Task: estimate the r2SCAN result for the Au3Pt (1 1 0) surface in Pmmm, no. 47 (9.3 Å thick layer).
Answer: specific surface energy 1.1 J m⁻²

Q: What does HSE06 give for the (11-20) surface of CrRh3 in P-6m2 (4.0 Å film) (remark: doubtful: it includes the strain energy of another functional's geometry)?
A: The specific surface energy is 2.5 J m⁻².

Q: What does r2SCAN give for the Sn2OFBr (1 1 0) surface in Cmme, no. 67 (10.3 Å thick layer)?
A: The specific surface energy is 0.1 J m⁻².

Task: estimate the PBEsol result for the (100) surface of Rb2HOCl in P21/m (12.5 Å film).
Answer: specific surface energy 0.2 J m⁻²

Q: What does r2SCAN give for the PtRh2Sc3 (1 0 1) surface in P4/mmm, no. 123 (9.1 Å thick layer)?
A: The specific surface energy is 2.0 J m⁻².

Q: What does EAM (force field) give for the AgPd8Fe2 (1 0 0) surface in C2/m, no. 12 (19.8 Å thick layer)?
A: The specific surface energy is 1.9 J m⁻².

Q: What does r2SCAN give for the GaRh3Sc2 (10-10) surface in P-3m1, no. 164 (7.6 Å thick layer)?
A: The specific surface energy is 2.0 J m⁻².

Q: What does LAK give for the (1 1 0) surface of KF (potassium fluoride) in Pm-3m, no. 221 (11.2 Å thick layer) (remark: doubtful: it includes the strain energy of another functional's geometry)?
A: The specific surface energy is 0.4 J m⁻².

Q: What does HSEsol give for the (10-10) surface of Mg4NiAu2 in R-3m (6.4 Å film) (remark: doubtful: it includes the strain energy of another functional's geometry)?
A: The specific surface energy is 1.2 J m⁻².

Q: What does LDA give for the beta-rubidium silanide (0 0 1) surface (13.2 Å thick layer) (remark: doubtful: it includes the strain energy of another functional's geometry)?
A: The specific surface energy is 0.3 J m⁻².

Q: What does SevenNet-l3i5 (machine-learned potential) give for the α-VSr2O4 (0 0 1) surface in I4/mmm, no. 139 (6.3 Å thick layer)?
A: The specific surface energy is 0.5 J m⁻².

Q: What does HSE06 give for the GeSiN2O (0 1 0) surface in Cc, no. 9 (8.5 Å thick layer)?
A: The specific surface energy is 2.0 J m⁻².

Task: estimate the optB88-vdW result for the (110) surface of MgCuP in F-43m (10.2 Å film) (remark: doubtful: it includes the strain energy of another functional's geometry).
Answer: specific surface energy 1.0 J m⁻²

Task: estimate the r²SCAN+rVV10+SOC result for the IrZrHf2N (1 1 0) surface in Cmcm, no. 63 (12.4 Å thick layer) (remark: doubtful: it includes the strain energy of another functional's geometry).
Answer: specific surface energy 2.5 J m⁻²

Q: What does rev-vdW-DF2 give for the (100) surface of YCuSb2 in P4/nmm (4.3 Å film) (remark: doubtful: it includes the strain energy of another functional's geometry)?
A: The specific surface energy is 0.9 J m⁻².

Task: estimate the r²SCAN+SOC result for the Cu2ScY (1 1 0) surface in P4/mmm, no. 123 (9.4 Å thick layer) (remark: doubtful: it includes the strain energy of another functional's geometry).
Answer: specific surface energy 1.2 J m⁻²